Computed values

We ran r²SCAN+rVV10//rev-vdW-DF2 on the elementary step cyclo[C(C(C)(CH3))CCHC(CH3)(O)CHCH]* -> cyclo[C(C(C)(CH2))CCHC(CH3)(O)CHCH]* + H* on the Ru(10-11) surface (remark: not checked against measurements) and found that its energy of reaction with all species adsorbed separately is -0.28 eV.